DFT results

Within HSE06 hybrid DFT, InGaSSe2 [Cc] is found to have a calculated band gap of 2.08 eV.
Within rVV10, HfPtS₃Te [No. 156] is found to have a formation energy of -0.82 eV per atom.
Within r2SCAN meta-GGA, wolframite-type GaTaO4 [P2/c] (-1% uniaxial strain along [100]) is found to have a static dielectric constant of 21.2.
Within r2SCAN meta-GGA, CsTaO₃ (cesium metatantalate) [No. 148] (remark: without LO-TO splitting) is found to have a highest zone-center phonon frequency of 776 cm⁻¹.
indium tin telluride (In₂SnTe) [No. 122] was studied in N12, where its volume equals 36.5 Å³ per atom.
Within DFT (PBEsol), beryllium zinc sulfide (BeZn₃S₄) [No. 215] is found to have a hole mass (harmonic mean over directions) of 0.453 m_e, a shear modulus (Hill average) of 40.47 GPa, a Young's modulus (Hill average) of 104.5 GPa, a highest zone-centre vibration of the computed cell of 506.9 cm⁻¹, an energy of mixing from ZnS and BeS in the F-43m structure of 17.95 meV/atom and a Poisson's ratio (Hill average) of 0.291.
Within MACE-MPA-0 (machine-learned potential), hafnium titanium carbide (HfTi₂C) [No. 65] is found to have a volume of 15.5 Å³ per atom.
intermetallic Mg₂Sc₂Cu₃ [No. 166] was studied in rSCAN, where its density of states within about 0.2 eV of the Fermi level equals 0.502 states/eV per atom.
Within DFT (PBEsol), silver lead cadmium chloride (Ag₂PbCdCl₆) [No. 146] is found to have a volume of 25.0 Å³ per atom.
hafnium tin oxide (HfSnO₄) [No. 141] was studied in GW (G0W0 from HSE06), where its calculated band gap equals 4.75 eV.
intermetallic AuAl [No. 191] was studied in EAM (force field), where its volume equals 20.5 Å³ per atom.
ordered Zn₀.₇₅Cd₀.₂₅O [No. 221] was studied in r2SCAN meta-GGA (remark: doubtful: the cell and its end members may not have kept one structure), where its energy of mixing from ZnO and CdO in the Fm-3m structure equals 100.5 meV/atom.
Within HSE06 hybrid DFT, ordered Sc₀.₅In₀.₅N [No. 160] (under biaxial strain of -0.5% in the (0001) plane) is found to have a calculated smallest direct gap of 2.308 eV.
strontium cobalt oxide (Sr₃Co₂O₆) [No. 139] was studied in BEEF-vdW, where its density of states within about 0.4 eV of the Fermi level equals 0.692 states/eV per atom, its spin polarisation near the Fermi level equals -52.29 % and its largest spin moment on one atom equals 1.966 μB.
Within optB88-vdW, CaCuGeSi2 [I4mm] is found to have a formation energy of -0.23 eV per atom.
Na2LiRhH6 [P-3m1] (+0.8% biaxial strain in the (0001) plane) was studied in r2SCAN meta-GGA (remark: without LO-TO splitting), where its highest zone-center phonon frequency equals 1916 cm⁻¹.
Within DFT (PBEsol), HgGa₄P₄Te [No. 160] (under biaxial strain of -3.6% in the (0001) plane) is found to have a calculated band gap of 0.00 eV.
Within optB86b-vdW, VNbRh6 [P4/mmm] is found to have a calculated band gap of 0.00 eV.
Within HSE06 hybrid DFT, barium yttrium telluride (BaYTe₂) [No. 166] is found to have a calculated band gap of 0.00 eV.
Within DFT (PBEsol), BaZnO₂ (barium zinc oxide) [No. 63] is found to have a formation energy of -2.10 eV per atom.
N₂S₃O [No. 9] was studied in r²SCAN+D3(BJ) (remark: without LO-TO splitting), where its highest zone-center phonon frequency equals 1105 cm⁻¹.
Within HSE06 hybrid DFT, cubic trisodium antimonide (uniaxial strain ε = -1% along [001]) is found to have a calculated smallest direct gap of 1.092 eV, an energy relative to the unstrained cell of -0.127 meV/atom and a uniaxial stress, positive in tension of -0.107 GPa. Experimentally, Na3Sb (hexagonal, P63/mmc) has a band gap of 1.1 eV (n-type photocathode).
paraelectric barium aluminum oxide was studied in r2SCAN meta-GGA (remark: without LO-TO splitting), where its highest zone-center phonon frequency equals 970 cm⁻¹.
HfTeSe [No. 12] was studied in MS-PBEl, where its density of states within about 0.2 eV of the Fermi level equals 0.090 states/eV per atom.